Computed values

Task: estimate the r²SCAN result for the Σ7 (0001) twist grain boundary in hcp Ti.
Answer: minimum Ti–Ti separation 2.61 angstrom